Computed values

According to DFT (r2SCAN), Hf3SiO8 [P-43m, no. 215] has a lattice thermal conductivity in its best direction at 300 K by the Boltzmann equation in r2SCAN of 6.52 W/(m K).
According to r2SCAN+rVV10, MgCd4S5 [I-4] has a lattice thermal conductivity in its best direction at 300 K by the Boltzmann equation in r2SCAN of 7.26 W/(m K) and a rise in the lattice thermal conductivity in r2SCAN with dispersion forces at 300 K with one isotope of each element of 2.08 %.
At the DFT (r2SCAN) level, Ga4GeSb2Se [I-42m, no. 121] shows a lattice thermal conductivity in its best direction at 300 K by the Boltzmann equation in r2SCAN of 9.04 W/(m K).
At the DFT (r2SCAN) level, ordered Hf0.5Zr0.5O2 [P2_1/c, no. 14] shows a lattice thermal conductivity in its best direction at 300 K by the Boltzmann equation in r2SCAN of 17.11 W/(m K).
According to r2SCAN+rVV10, ordered AlSb0.25As0.75 [P-43m, no. 215] has a lattice thermal conductivity in its best direction at 300 K by the Boltzmann equation in r2SCAN of 52.79 W/(m K) and a rise in the lattice thermal conductivity in r2SCAN with dispersion forces at 300 K with one isotope of each element of 1.66 %.
At the DFT (r2SCAN) level, stannite Cu2ZnGeS4 shows a lattice thermal conductivity in its best direction at 300 K by the Boltzmann equation in r2SCAN of 9.66 W/(m K).
At the DFT (r2SCAN) level, Ag2CdSiS4 [Pmn2_1, no. 31] shows a lattice thermal conductivity in its best direction at 300 K by the Boltzmann equation in r2SCAN of 0.81 W/(m K).
At the DFT (r2SCAN) level, Zn3BeS4 [I-42m, no. 121] (temperature: 300) shows a lattice thermal conductivity in its best direction at 300 K by the Boltzmann equation in r2SCAN of 19.73 W/(m K), a mean lattice thermal conductivity with one isotope of each element at 300 K by the Boltzmann equation in r2SCAN of 20.13 W/(m K), a share of the heat-carrying phonons' scattering that is by four-phonon collisions at 300 K by the Boltzmann equation in r2SCAN of 9.2 %, a free path beyond which half of the heat is carried at 300 K by the Boltzmann equation in r2SCAN of 249.4 nm, a lattice thermal conductivity along a at 300 K by the Boltzmann equation in r2SCAN of 18.52 W/(m K) and a lattice thermal conductivity along b at 300 K by the Boltzmann equation in r2SCAN of 18.52 W/(m K).
According to DFT (r2SCAN), Sr2PbO4 [Pbam, no. 55] has a lattice thermal conductivity in its best direction at 300 K by the Boltzmann equation in r2SCAN of 8.86 W/(m K).
According to r2SCAN+rVV10, ilmenite-type MgGeO3 [R-3] has a lattice thermal conductivity in its best direction at 300 K by the Boltzmann equation in r2SCAN of 19.39 W/(m K).
According to DFT (r2SCAN), Th2N2Se [P-3m1, no. 164] has a lattice thermal conductivity in its best direction at 300 K by the Boltzmann equation in r2SCAN of 19.07 W/(m K).
At the DFT (r2SCAN) level, SrSc2O4 [Cmcm] shows a lattice thermal conductivity in its best direction at 300 K by the Boltzmann equation in r2SCAN of 11.31 W/(m K).
According to DFT (r2SCAN), BZT (Ba3ZnTa2O9) has a lattice thermal conductivity in its best direction at 300 K by the Boltzmann equation in r2SCAN of 5.04 W/(m K).
At the r2SCAN+rVV10 level, Ca2In2S5 [P-3m1, no. 164] shows a lattice thermal conductivity in its best direction at 300 K by the Boltzmann equation in r2SCAN of 10.59 W/(m K).
At the DFT (r2SCAN) level, Ca2Ge3O8 [C2/m, no. 12] shows a lattice thermal conductivity in its best direction at 300 K by the Boltzmann equation in r2SCAN of 10.00 W/(m K).
According to DFT (r2SCAN), AcOCl [P4/nmm] has a lattice thermal conductivity in its best direction at 300 K by the Boltzmann equation in r2SCAN of 7.14 W/(m K).